near-interface O vacancy with S incorporated in an amorphous Al2O3/bixbyite In2O3(001) stack, 0.1 angstroms inside the Al2O3 (amorphous) from interface 1
functional: HISS
remark: one site in one model; includes a wider rearrangement of the stack; not checked against measurements
S binding energy at fixed charge state q = +1 (free-atom reference, positive = bound): 1.74 eV
S binding energy at fixed charge state q = 0 (free-atom reference, positive = bound): 2.83 eV
Eb vs. free S atom (EF = Ec of bixbyite In2O3, > 0 if bound): 2.83 eV

O vacancy with added S near the amorphous Al2O3/amorphous InGaZnO4 interface, 0.7 angstroms inside the InGaZnO4 (amorphous) from interface 2
functional: r2SCAN meta-GGA
remark: one site in one model; not checked against measurements
S binding energy at fixed charge state q = +1 (free-atom reference, positive = bound): 4.31 eV
S binding energy at fixed charge state q = 0 (free-atom reference, positive = bound): 5.03 eV

O vacancy with added S near the amorphous HfO2/amorphous In3GaZn2O8 interface, 0.5 angstroms inside the In3GaZn2O8 (amorphous) from interface 1
functional: HSE06 hybrid DFT
remark: one site in one model; a lower structure may be missing; includes a wider rearrangement of the stack; not checked against measurements
detachment energy of sulfur as a free atom when the Fermi level lies at the valence band edge of amorphous In3GaZn2O8: 5.44 eV
S binding energy with EF at midgap of a-In3GaZn2O8 (free-atom reference, positive = bound): 3.18 eV

an O vacancy with added S near the interface of amorphous SiO2 on amorphous InGaZnO4 (model 2), 3.2 Å into the amorphous InGaZnO4 from interface 1
functional: HISS
remark: one site in one model; a nearby site is lower; a lower state of another sort isn't counted; a lower structure may be missing; not checked against measurements
detachment energy of sulfur as a free atom when the Fermi level lies at the valence band edge of amorphous InGaZnO4: -0.49 eV
S binding energy with EF at midgap of a-InGaZnO4 (free-atom reference, positive = bound): 3.06 eV

O vacancy with added S near the amorphous Al2O3/amorphous InGa3Zn2O8 interface, 0.7 angstroms inside the Al2O3 (amorphous) from interface 1
functional: HSE06 hybrid DFT
remark: one site in one model; a lower structure may be missing; includes a wider rearrangement of the stack; an unsure charge correction; not checked against measurements
detachment energy of sulfur as a free atom when the Fermi level lies at the valence band edge of amorphous InGa3Zn2O8: 5.19 eV

Si4O5N2 on Si(001), Si dangling bond (backed by three Si, a centre of the Pb family) with added S near the interface, 0.9 Å into the Si from interface 1
functional: HISS
remark: one site in one model; the site was built around H, so may be tight; a lower structure may be missing; the passivant also bonds to other atoms; includes a wider rearrangement of the stack; not checked against measurements
S binding energy at fixed charge state q = +1 (free-atom reference, positive = bound): 4.28 eV
binding energy Eb with respect to a free S atom (EF at the Si VBM, Eb > 0 if bound): 4.22 eV
BE relative to gas-phase atomic S (EF = (EC + EV)/2 of Si, positive = favorable binding): 3.51 eV

an O vacancy with added S near the interface of amorphous HfO2 on amorphous In2O3, 2.0 Å into the amorphous HfO2 from interface 1
functional: r2SCAN meta-GGA
remark: one site in one model; a lower structure may be missing; includes a wider rearrangement of the stack; not checked against measurements
S binding energy at fixed charge state q = +2 (free-atom reference, positive = bound): 2.85 eV
E_bind of S (isolated-atom reference, positive = stable against loss of the atom), EF at the amorphous In2O3 CBM: 2.85 eV

an O vacancy with added S near the interface of amorphous HfO2 on amorphous InGa3Zn2O8, 0.7 Å into the amorphous InGa3Zn2O8 from interface 1
functional: r2SCAN meta-GGA
remark: one site in one model; includes a wider rearrangement of the stack; not checked against measurements
S binding energy at fixed charge state q = +1 (free-atom reference, positive = bound): 3.65 eV
S binding energy at fixed charge state q = 0 (free-atom reference, positive = bound): 4.31 eV

regular Si-Si bond with added S near the interface of nitrided SiO2 on Si(001), distance from interface 1 into the Si: 1.2 Å
functional: HSE06 hybrid DFT
remark: one site in one model; not checked against measurements
S binding energy at fixed charge state q = 0 (free-atom reference, positive = bound): 3.20 eV
binding energy Eb with respect to a free S atom (EF at the Si VBM, Eb > 0 if bound): 3.20 eV
BE relative to gas-phase atomic S (EF = (EC + EV)/2 of Si, positive = favorable binding): 3.20 eV
energy gained on binding a free sulfur atom when the Fermi level lies at the conduction band minimum of silicon: 3.20 eV